Simulation summary

crystal  symmetry  functional  remark  net magnetization [μ_B/atom]
Sr2ScOsO6  C2/m  DFT-r2SCAN  -  0.00
Mn4SrSb5  #187  DFT-r2SCAN  the magnetic order is undecided  1.49
HgMnSe4C4N4  #82  DFT-r2SCAN  -  0.00
rock-salt erbium monosulfide  -  DFT-PBEsol  4f moments left out  0.00
Li6PdSn  Fm-3m  DFT-r2SCAN  -  0.09
Al3ScO3N2  #160  DFT-PBE  -  0.00
sodium hexafluoroaluminate  #14  DFT-r2SCAN  -  0.00
K2B3H11  #8  DFT-PBE  -  0.00
Ta3Nb2B6  Amm2  DFT-PBE  -  0.00
Au3Ac3Sb4  #220  r2SCAN+rVV10  -  0.00
HfIn2Se4  #156  DFT-r2SCAN  -  0.00
Hg4CdO5  P1  HSE06+D3  -  0.00
YKFr2Cl6  #87  r2SCAN0  -  0.00
Ga3Ba2GeH3  #156  DFT-r2SCAN  -  0.00
Au4In3Sn5  P21  DFT-r2SCAN  -  0.00
CsVMoCl6  P3m1  r2SCAN+U+rVV10  -  0.67
LuSrCsCl6  #149  DFT-PBE  -  0.00
Mn2Fe2NiZn  P4/nmm  DFT-r2SCAN  -  0.00
Au2KCsCl6  #8  HSEsol  -  0.00
PtSrGe  #194  DFT-PBE  -  0.00
Li2Ni3SnO8  C2/m  r2SCAN+U  -  0.14
Pt2CoFe  #59  r2SCAN+rVV10  -  1.45
PdAg2Br6  #12  r2SCAN+rVV10  -  0.00
c-boron nitride  -  r2SCANh  -  0.00